DFT results

Compound & System & Functional & Remark & log10 of the forward rate constant in s⁻¹ at 200 °C, per site at unit coverages & log10 of the forward rate constant in s⁻¹ at 300 °C, per site at unit coverages & log10 of the forward rate constant in s⁻¹ at 400 °C, per site at unit coverages & log10 k$_b$ (s⁻¹ per site, unit coverages) at 300 °C \\
\hline
the reaction Ru(CH3)* + O* → Ru(CH2)* + OH* on Ru(0001) & - & harmonic transition-state theory on r²SCAN+rVV10//rev-vdW-DF2 & the same calculation in rev-vdW-DF2 missed its lab check on barriers & -3.1 & -0.5 & 1.3 & 6.1 \\
Mo(acac)2* + O* → Mo(CH$_3$C(O)CC(CH$_3$)O)(acac)* + OH* on Mo(110) & acac: acetylacetonate & harmonic transition-state theory on optB88-vdW//rev-vdW-DF2 & the same calculation in rev-vdW-DF2 missed its lab check on barriers; the barrier may be too low, as DFT didn't follow the whole path & -4.8 & -1.8 & 0.3 & 3.2 \\